Simulation summary

Formula & Symmetry & System & Theory & Remark & Result \\
\hline
triclinic In5GaAl2O12 & P1 & - & r²SCAN & doubtful: the result may have an error that comes from the set-up or the analysis & longest distance from O to its first shell of neighbours 2.266 Å \\
moganite (silica) & C2/c & -1.5% biaxial strain in the (100) plane & r²SCAN & - & longest distance from O to its first shell of neighbours 1.621 Å; strain normal to the (100) plane 0.226 % \\
HP-clinoenstatite magnesium metasilicate & - & -2.25% biaxial strain in the (001) plane & HSE & - & longest distance from O to its first shell of neighbours 1.678 Å; strain normal to the (001) plane 0.866 % \\
monoclinic Sr2ZnO2Br2 & C2/m & +1% biaxial strain in the (100) plane & r²SCAN & - & longest distance from O to its first shell of neighbours 1.789 Å; strain normal to the (100) plane -0.688 % \\
orthorhombic alumina & Cmc21 & +2% biaxial strain in the (001) plane & r²SCAN & - & longest distance from O to its first shell of neighbours 1.818 Å; strain normal to the (001) plane -1.204 % \\
Sr2Bi2O7 & Imma & -2.4% uniaxial strain along [001] & HSE & - & longest distance from O to its first shell of neighbours 2.133 Å; mean transverse strain 0.596 % \\
orthorhombic RbO2Cl & Cmcm & -1% biaxial strain in the (001) plane & r²SCAN & - & longest distance from O to its first shell of neighbours 1.573 Å; strain normal to the (001) plane 0.769 % \\
orthorhombic WAlO4 & Cmmm & -3% uniaxial strain along [001] & r²SCAN & - & longest distance from O to its first shell of neighbours 1.994 Å; mean transverse strain 0.794 % \\